Calculated properties

Within RPBE//rev-vdW-DF2, adsorbed cyclo[CH₂CH₂CH₂CH₂CH₂] on TiSi₂(131) in the C54 structure with Si/Ti termination (lattice axes ordered a < b < c) (remark: the same calculation in rev-vdW-DF2 missed its lab check) is found to have an adsorption energy (negative values indicate binding) of 0.10 eV and a formation energy ΔEf with respect to gaseous CH₄ and H₂ of 4.21 eV. CoCp2 adsorbed on amorphous HfO2 with 6.7 F per nm² (coverage 0.84 × 10¹⁴ cm⁻², molecular state) was studied in r2SCAN+rVV10 (remark: one small patch, and a learned potential made the glass; the surface is metastable, as it has a lower form), where its energy cost of deforming the surface to its adsorbed geometry equals 0.19 eV, its E(adsorbate in adsorbed geometry) − E(relaxed free adsorbate) equals 0.08 eV, its interaction energy between the distorted adsorbate and distorted surface equals -1.47 eV and its adsorption energy contribution from nonlocal vdW correlation equals -0.57 eV. a Se vacancy (V_Se) close to the interface between amorphous Al₂O₃ and the underlying monolayer WSe₂ (interface 2, 1.5 Å into the single-layer WSe₂, bonded to 3 W) was studied in HISS (remark: one site in one model; the same calculation in HSE06 missed its lab check), where its (0/-1) charge transition level above the VBM of monolayer WSe₂ equals 1.09 eV. The Kᵢ–C_O pair in alpha-quartz silica in No. 154 (lowest-energy configuration for each charge state) was studied in DD-r2SCAN (remark: not checked against measurements), where its relaxation volume of the defect with charge -1, electron chemical potential at the VBM equals 30.1 Å^3, its relaxation volume at charge -1, Fermi level at the bottom of the conduction band equals 9.5 Å^3, its ∂E^f/∂ε_biax, (001) plane, tensile ε > 0, q = -1, EF = VBM equals -134 meV/%, its minimum ∂E_form/∂ε over orientations, uniaxial tension along [100] with lateral relaxation, charge state -1, Fermi level at Ev equals -83 meV/% and its upper limit over orientations of the formation energy vs. tensile strain slope, uniaxial stress along [100], charge -1, Fermi energy at the valence band edge equals -20 meV/%. As_O in tetragonal lead titanate in No. 99 (Wyckoff 1b site, 1-fold coordinated by Ti, mean neighbour distance 1.76 Å) was studied in DD-RSH-CAM (remark: an unsure finite-size correction; this method missed its lab check), where its (7+/5+) transition level above the valence band equals 0.92 eV and its (7+/5+) transition level below the conduction band equals 2.94 eV. Within rev-vdW-DF2, the reaction cyclo[CH2CH2CHCHCH]* → CpH* + H* on Al-terminated D023-ZrAl3(110) (remark: not checked against measurements) is found to have a reaction energy for separately adsorbed reactants and products of 0.27 eV. Within DD-PBE0 on HSE06 geometries, S on Ge's site next to Si on Ge's site in diamond-cubic Ge in Fd-3m (at the measured lattice, charge +1, spin 1/2, about Cs symmetry, nucleus: Ge with 3 Ge at 2.42 Å, with the most spin) (remark: the isotropic part lacks core polarization) is found to have a ⁷³Ge Fermi contact hyperfine interaction of -124 MHz and an anisotropic ⁷³Ge hyperfine coupling constant b (A∥ = a + 2b) of -20.3 MHz. Gallium-site vanadium in monoclinic IGZO in No. 10 (Ga and Zn ordered in rows, charge 0, spin 1, about Cs symmetry, nucleus: Ga with 5 O at 1.87 to 2.17 Å, 3.32 Å from the atom with the most spin, mean of 2 alike) was studied in HSE06 (remark: the isotropic part lacks core polarization), where its gallium-69 hyperfine parameter along the principal axis of weakest coupling equals 6.17 MHz, its middle principal value of A(⁶⁹Ga) by magnitude equals 6.70 MHz and its ⁶⁹Ga principal hyperfine coupling constant (largest in magnitude) equals 8.26 MHz. P_In near the Al₂O₃/In-terminated InP(001) interface (depth 3.0 Å into InP from interface 1 (top cation-terminated InP(001)/Al₂O₃ interface), bonded to 4 P) was studied in TASK (remark: one site in one model; a metastable level in HSE06; includes a wider rearrangement of the stack; the same calculation in HSE06 missed its lab check), where its ε(+2/+1) − E_VBM, InP equals 0.57 eV. Within r2SCAN, C on Si's site next to vanadium (V, which isn't a vacancy) on Si's site in 4H-SiC in P63mc (4H polytype, charge +1, on the Si site with 4 C at 1.88 to 1.89 Å and the Si site with 4 C at 1.89 to 1.90 Å, atom: V with 4 C at 1.91 to 1.97 Å, part of the defect) is found to have a V Bader charge q (ground state) of 1.61 e. Within RPBE, N diffusion along the (11-22)[1-100] symmetric tilt grain boundary in hcp Ru (remark: the same calculation in r2SCAN missed its lab check) is found to have an E_seg relative to the most stable bulk Ru site (negative = bound) of -0.63 eV. Within HSE06, Re_Al in alpha-alumina (charge +2, spin 1, about C1 symmetry, nucleus: O with 1 Re at 1.90 Å and 3 Al at 1.90 to 2.11 Å, 1.9 Å from the atom with the most spin) is found to have a principal component of A(¹⁷O) with the smallest absolute value of 4.99 MHz, an oxygen-17 hyperfine interaction tensor eigenvalue with the middle absolute value of 5.78 MHz, a largest-magnitude principal value of the ¹⁷O hyperfine tensor of -13.7 MHz and a core correction A1c to the ¹⁷O Fermi-contact hyperfine coupling of 4.21 MHz. a 5-atom Zn cluster on graphene (unreacted with the surface) was studied in r2SCAN+rVV10 (remark: this method missed its lab check; a larger cell may hold a lower, longer shape), where its energy difference between heaped or upright and flat-lying structures (former minus latter) equals -0.41 eV. Within PBEsol on rescaled r2SCAN geometries, a free-standing 1.3 nm thick (0001) film of TaN in P-6m2 (9 atomic layers, both faces Ta-terminated, with 6.7 H atoms/nm² adsorbed in an ordered layer on the top face, 300 K, current along [1-100]) (remark: not checked against measurements; a slightly lower magnetic state may exist) is found to have a Sharvin conductance per unit width with EF shifted by -0.2 eV of 6.55 G₀/nm, a Sharvin conductance per unit width with EF shifted by -0.1 eV of 5.89 G₀/nm, a Sharvin conductance per unit width with EF shifted by +0.1 eV of 5.20 G₀/nm and a Sharvin conductance per unit width with EF shifted by +0.2 eV of 4.70 G₀/nm. Cleavage through a sheet of Ge on Al sites in the (10-10) plane of AlN in P63mc (wurtzite structure, 1.62 Ge per nm² or 1 per 4 primitive cells of the plane, neutral cell, cut between atomic planes 1.79 Å apart, with Al and N outermost on both sides) was studied in r2SCAN, where its decohesion stress at 0.25 Å opening without atomic relaxation equals 33.4 GPa, its decohesion stress at 0.45 Å opening without atomic relaxation equals 39.0 GPa, its decohesion stress at 0.65 Å opening without atomic relaxation equals 37.2 GPa, its decohesion stress at 0.9 Å opening without atomic relaxation equals 31.0 GPa, its decohesion stress at 1.4 Å opening without atomic relaxation equals 17.3 GPa and its decohesion stress at 2.2 Å opening without atomic relaxation equals 5.42 GPa. Within PBEsol ΔSCF on HSE06 geometries, a Zn atom (bonded to 2 O at 1.95 to 1.97 Å and 1 Ga at 2.40 Å; 1.6 Å from the defect's centre; 0.6 Å into the amorphous InGaZn4O7 from the interface) at an O vacancy (charge 0; 2.0 Å into the amorphous InGaZn4O7 from the interface) in a stack of amorphous HfO2 on amorphous InGaZn4O7 (remark: atoms' shifts narrowly missed their lab check; one small model of the interface; includes a wider rearrangement of the stack; atoms move off their sites) is found to have a XPS binding-energy shift of Zn 2p from the same atom's defect-free value of 0.26 eV, a Zn 2p ΔBE, initial-state part (with defect minus without, same atom) of 0.87 eV and a final-state component of the Zn 2p CLS vs. the same atom in the defect-free cell of -0.61 eV. an antiparallel bilayer of CdI2-type ZnCl2 on PtS2 in AbC CbA stacking (atomic planes listed from the bottom, A/B/C for anions, layers strained to share one in-plane unit cell) was studied in rev-vdW-DF2 (remark: not checked against measurements), where its relative energy ΔE (reference: AbC AcB stacking) equals 56.99 meV per unit cell, its interlayer spacing d (between the facing atomic planes) equals 3.638 Å and its ΔV (top vacuum − bottom vacuum) equals 82.8 mV. Within LAK on r2SCAN geometries, an H atom (neighbours Zn at 1.74 Å (which has 3 O), In at 1.85 Å (4 O); nearest O at 2.65 and 2.78 Å) at interstitial H (charge -1; as H on metal; nearest metals Zn at 1.7 Å, In at 1.9 Å, Zn at 2.8 Å, Zn at 3.0 Å and Zn at 3.4 Å) in amorphous indium-zinc oxide (2:1 In:Zn) (remark: such values missed their lab check, which had only other elements; a learned potential made the glass; usually not the lowest form at this charge; includes a lasting rearrangement of the glass) is found to have a C_Q(²H) of 0.064 MHz and a quadrupole asymmetry parameter η of 0.26. Within ωB97X-D3(BJ), the product complex for the gas-phase protonolysis reaction RuCl₂(CO)₃ + HI → RuClI(CO)₃ + HCl (singlet state) is found to have an entropy minus the summed entropies of the isolated reactants, all at 1 bar and 298 K of -145.1 J/(mol K), a length of the additional Cl-H bond between the two reactants of 2.04 Å, a Cl-H MBO (additional reactant–reactant bond) of 0.15 and a sum of Hirshfeld charges on the atoms of the first reactant of 0.14 e. Within HSE06, the V_Hf–W_Hf pair in HZO in No. 7 (polar orthorhombic phase, Hf and Zr in alternate (001) planes, charge -3, spin 1/2, about C1 symmetry, nucleus: Zr with 7 O at 1.94 to 2.46 Å, 3.87 Å from the atom with the most spin) is found to have a Voronoi spin population of the atom of 0.003 electrons, a Ns↑ − Ns↓ in the atom's PAW sphere of 0.001 electrons and an integrated d spin density inside the atomic PAW sphere of 0.002 electrons. In on P's site in zinc-blende InP in F-43m (charge -1, spin 1/2, about Cs symmetry, nucleus: In with 3 P at 2.56 to 2.61 Å and 1 In at 2.65 Å, 2.65 Å from the atom with the most spin, mean of 2 alike) was studied in PBEsol on HSE06 geometries (remark: the isotropic part lacks core polarization), where its indium-115 isotropic HFC constant equals 128 MHz and its b(¹¹⁵In) (A∥ = a + 2b) equals 16.1 MHz. solid C16H36N2O2Sb2 (SMILES CC(C)(C)[O][Sb]12=[Sb]([O]C(C)(C)C)([N]1C(C)(C)C)[N]2C(C)(C)C) (molecular crystal, SG P21/c, 2 f.u./primitive cell) was studied in PBE0-D4//rev-vdW-DF2 (remark: the same calculation in rev-vdW-DF2 missed its lab check on differences between like compounds), where its electronic sublimation energy (no vibrational corrections) equals 112.8 kJ/mol, its molar enthalpy of sublimation at T = 298 K equals 109.9 kJ/mol and its static sublimation energy (D4 dispersion term only) equals 130.3 kJ/mol. Within r2SCAN, a near-interface Si-O bond (regular, non-defective) in SiO₂ on polar-face GaN (1.3 Å into the amorphous SiO2 from interface 1, the Ga face, (0001), of GaN against SiO2, total charge 0, reaction: among the atoms of Si-O + HCl, a step that breaks O-H and forms O-H) (remark: one path at one site in one model; not checked against measurements) is found to have an IS energy referenced to the separated reactants, neutral site and gas-phase HCl of -1.25 eV and an energy change from the isolated neutral site and gaseous HCl to the final state of -1.45 eV. Within r2SCAN + T-matrix and Boltzmann transport, K_Si in diamond cubic silicon in No. 227 (charge state 0, 1 unpaired spin, K displaced from the lattice site) (remark: this method missed its lab check; leaves out scattering by the defect's spin or reorientation; rough, as it's largely extrapolated to long waves; rough, as an atom is too loosely held to be harmonic) is found to have a kL (300 K, defect conc. 1e21 cm⁻³) of 17.2 W/mK. Within PBEsol ΔSCF on r2SCAN+rVV10 geometries, a C atom (bonded to H, 2 C and Ru; one of 4 alike) of intact adsorbed RuCp2 on W(110) (clean surface) (coverage 0.88 × 10¹⁴ cm⁻²) (remark: its lab check passed, but had no case like this; partly dissociated, with a bond stretched by over 18%) is found to have a C 1s core-level binding energy relative to EF (calibrated against one experimental peak) of 284.57 eV. Within PBEsol (partly with r2SCAN force constants) + T-matrix and Boltzmann transport, H_O in monoclinic zirconia in No. 14 (3-fold O site, q = -1, 1e20 cm⁻³ defects, no phonon-carrier scattering) (remark: the same calculation in r2SCAN missed its lab check on dopants that give free carriers; the change in the bonds probably reaches beyond the atoms calculated; the host's anharmonic force constants fit less well than usual; rough, as an atom is too loosely held to be harmonic; sensitive to a small gap between the defect's levels) is found to have a mean rate of pure mass-difference scattering of phonons by defects at 1.5 THz of 0.016 ns⁻¹, a mean rate of pure mass-difference scattering of phonons by defects at 2 THz of 0.051 ns⁻¹, a mean rate of pure mass-difference scattering of phonons by defects at 3 THz of 0.30 ns⁻¹, a mean rate of pure mass-difference scattering of phonons by defects at 4 THz of 3.6 ns⁻¹, a mean rate of pure mass-difference scattering of phonons by defects at 6 THz of 11 ns⁻¹ and a mean rate of pure mass-difference scattering of phonons by defects at 8 THz of 25 ns⁻¹. Within HISS, a Si vacancy near the interface of Al2O3 on Si(001) (4.6 Å into the Si from interface 1, the upper (001) face of Si against Al2O3, at a site bonded to 4 Si) (remark: one site in one model; the defect moves or rebonds away from this site; a nearby site is lower; a lower state of another sort isn't counted; includes a wider rearrangement of the stack; not converged with the cell's size; the same calculation in HSE06 missed its lab check) is found to have a 0/-2 trap level above the silicon valence band edge of 1.02 eV. Interstitial N in bixbyite In2O3 in Ia-3 (net spin 2 μB at charge +1 and 1 μB at charge 0) was studied in HISS (remark: such values missed their lab check), where its lattice relaxation energy in charge state +1, starting from the relaxed structure of charge state 0 equals 1.30 eV, its Huang–Rhys factor on the q = +1 potential energy surface, starting from the q = 0 structure equals 35, its effective harmonic phonon energy of the q = +1 potential energy curve in the +1/0 configuration coordinate diagram equals 34 meV, its lattice relaxation energy in charge state 0, starting from the relaxed structure of charge state +1 equals 1.43 eV, its Huang–Rhys factor on the q = 0 potential energy surface, starting from the q = +1 structure equals 34 and its effective harmonic phonon energy of the q = 0 potential energy curve in the +1/0 configuration coordinate diagram equals 40 meV. Within r2SCAN on HSE06 geometries, Al on Ga's site next to Mg on Ga's site in beta-Ga2O3 in C2/m (charge +1, spin 1, on the Ga site with 6 O at a mean 2.00 Å and the Ga site with 6 O at a mean 2.00 Å, about C1 symmetry, nucleus: O with 2 Ga at 1.92 to 2.11 Å and 1 Mg at 2.14 Å, with the most spin) is found to have an e²qQ/h for ¹⁷O of -11.5 MHz and a Voronoi spin population of the atom of 0.757 electrons. Within CCSD(T)//ωB97X-D3(BJ), the gas-phase dissociative electron attachment e⁻ + Zr(NH2)3(NMe2) → Zr(NH2)3⁻ + NMe2 (remark: not checked against measurements) is found to have a 0 K thermochemical limit for the reaction of 3.52 eV. Within BEEF-vdW on rescaled rev-vdW-DF2 geometries, the Si-terminated IrSi(011) slab with Zr substituted at one Si site 1.5 Å below the surface (indexed with b < a < c) (remark: the same calculation in rev-vdW-DF2 missed its lab check on pure metals; a whole plane shifted sideways, so it may depend on the slab's size) is found to have an E_sub (Zr replacing Si, solid Zr and Si as references) of 0.74 eV. Within r2SCAN, the V_O–Cl_O pair in rutile germanium dioxide in No. 136 (in the lowest-energy configuration along its migration path) (remark: not checked against measurements) is found to have a relaxation volume of the defect with charge +1, electron chemical potential at the VBM of 6.6 Å^3 and a relaxation volume at charge +1, Fermi level at the bottom of the conduction band of 14.8 Å^3.